First-principles data

Crystal & Space group & Functional & Result \\
\hline
HgTeO3 & P-1 & r2SCAN & electron mass (at 23° from the normal to the bc plane) 0.78 m_e; electron mass (at 19° from b) 0.94 m_e; electron mass (at 12° from c) 1.9 m_e \\
rhombohedral KDyO2 & R-3m, No. 166 & r2SCAN & electron mass (in the ab plane) 0.67 m_e; electron mass (along c) 0.66 m_e \\
CsFe2PdBr8 & P1 & r2SCAN+U+rVV10 & electron mass (along [1−10]) 0.76 m_e; electron mass (along c) 7.9 m_e \\
tetragonal Rb2CuFe(CN)6 & I4/mmm, No. 139 & r2SCAN & electron mass (in the ab plane) 2.8 m_e \\
monoclinic ordered CaBr1.5Cl0.5 & C2/m, No. 12 & r2SCAN+rVV10 & electron mass (along b) 0.72 m_e; electron mass (at 18° from the normal to the bc plane) 0.81 m_e; electron mass (at 18° from c) 1.1 m_e \\
rhombohedral V3O3(PO4) & R3m, No. 160 & r2SCAN+U & electron mass (in the ab plane) 4.0 m_e; electron mass (along c) 5.0 m_e \\
monoclinic Sr2LaTaO6 & P21/c, No. 14 & r2SCAN & electron mass (along b) 0.81 m_e; electron mass (at 3° from [10−1]) 1.1 m_e; electron mass (at 23° from the normal to the bc plane) 1.2 m_e \\
rhombohedral TbBe3P3 & R-3, No. 148 & r2SCAN & electron mass (in the ab plane) 0.34 m_e; electron mass (along c) 0.90 m_e \\
CsLi2Ca2Br7 & I4/mmm & r2SCAN+rVV10 & electron mass (in the ab plane) 0.57 m_e; electron mass (along c) 1.0 m_e \\
monoclinic RbLu(SO4)2 & P2/c, No. 13 & r2SCAN & electron mass (at 13° from the normal to the ab plane) 0.53 m_e; electron mass (across that direction) 0.51 m_e \\
rhombohedral Na2CaHf3O8 & R3m, No. 160 & r2SCAN & electron mass (in the ab plane) 1.1 m_e; electron mass (along c) 1.8 m_e \\
monoclinic CaTiV(PO4)3 & Cc, No. 9 & r2SCAN+U & electron mass (at 4° from the normal to the ab plane) 16 m_e; electron mass (at 4° from a) 22 m_e; electron mass (along b) 38 m_e \\